| compound | space group | case | method | remark | result |
|---|---|---|---|---|---|
| tetragonal O3SrTi | I4/mcm, #140 | Os on the Ti site, total magnetization (μB): 1 for q = +3, 2 for q = +2 | DD-r2SCAN | the carrier changes its orbital on the way; depends on the cell's size; may include a distortion of the host itself; such barriers missed their lab check, and real ones can be far lower | Marcus capture barrier (electron capture at charge +3) 0.93 eV; Marcus capture barrier (hole capture at charge +2) 0.03 eV |
| V_O near the orthorhombic Hf0.5Zr0.5O2(100)/amorphous Al2O3 interface | - | 4.2 Å into the amorphous Al2O3 from interface 1, at a site bonded to 3 Al, Fermi level at the VBM of orthorhombic Hf0.5Zr0.5O2, against O2 molecules | r2SCAN meta-GGA | one site in one model; not converged with the cell's size; a lower structure may be missing; not checked against measurements | formation energy (charge +2) 0.84 eV |
| a-Y2Si2O7 | - | one N2 molecule, at one cell's bottleneck, in a ring of 2 Y, 3 Si and 5 O atoms, centred 1.1 Å from the nearest atom of the undisturbed glass, closest contact N to O 2.23 Å | rev-vdW-DF2 on r2SCAN+rVV10 geometries | not checked against measurements; a learned potential made the glass; bonds of the glass change; a lower path may be missing | barrier to permeation (highest point of the easiest path through the glass, relative to the free gas) 3.47 eV; barrier to diffusion (highest point of the easiest path through the glass, relative to the lowest site) 2.82 eV |
| In-Ga-O in the amorphous phase (In:Ga at. ratio 2:1) | - | O atom (neighbours Ga at 1.88 Å (which has 5 O), Ga at 1.98 Å (6 O), In at 2.18 Å (5 O), In at 2.50 Å (4 O); 2.75 Å from the defect) at an O vacancy (charge 0; the missing O was bonded to 4 In; nearest metals In at 1.6 Å, In at 2.2 Å, In at 2.2 Å, In at 2.6 Å and In at 3.6 Å) | r2SCAN meta-GGA | such values missed their lab check; a learned potential made the glass | quadrupole coupling C_Q of ¹⁷O 3.61 MHz; field-gradient asymmetry η 0.88 |
| α-cristobalite SiO2(101) surface with 4.9 single silanol groups/nm² | - | reaction O-H* + Al(iBu)3 → O-Al(iBu)2* + isobutane (first ligand exchange), computational cell spanning 1.63 nm^2 | r2SCAN+rVV10 | charges from the smooth valence density | Bader charge of the reacting H atom at the transition state 0.56 e; Bader charge of the reacting Al atom at the transition state 2.31 e; Bader charge of the reacting C atom at the transition state -0.61 e |
| solid Zn2(C6H12NS2)4 (C6H12NS2 has SMILES CCN(C(=S)[S-])C(C)C) | - | molecular solid crystallizing in P21/c, primitive cell containing 2 formula units | r2SCAN-D4//rev-vdW-DF2 | the same calculation in rev-vdW-DF2 missed its lab check on differences between like compounds; melting and decomposition are ignored; this method overstates metal-organics' vapor pressures, on average over tenfold | log10 of the vapor pressure in Pa (200 °C) 2.5; log10 of the vapor pressure in Pa (250 °C) 4.0; log10 of the vapor pressure in Pa (300 °C) 5.3 |
| amorphous In-Ga-Zn oxide (In:Ga:Zn = 3:2:1) | - | In atom (bonded to 5 O and 1 H; to 6 O without the defect; 2.36 Å from the defect) at an O vacancy holding one H (charge +1; as H on metal; the missing O was bonded to 3 In; nearest metals In at 2.0 Å, In at 2.5 Å, In at 3.2 Å, In at 3.3 Å and Ga at 3.5 Å) | r2SCAN meta-GGA | not checked against measurements; a learned potential made the glass; without the cell's charged background, about 0.2 eV higher per unit of positive charge; with the core hole its sign may differ | initial-state In 1s binding-energy shift (relative to its element's mean in the defect-free film) -0.22 eV; initial-state In 1s binding-energy shift (relative to the same atom without the defect) 0.24 eV |
| GaF3(01-12) at its fivefold site | - | reaction Ga* + F* + NH3(g) → Ga(NH2)* + HF(g) at a top Ga atom (originally bonded to 5 F), in-plane supercell area: 2.01 nm2 | rev-vdW-DF2//r2SCAN+rVV10 | not checked against measurements | reaction energy of the ligand's uptake -0.48 eV |